Calculated properties

orthorhombic Mg3HgS3Te (Pmm2) by r2SCANh => calculated band gap Eg 1.67 eV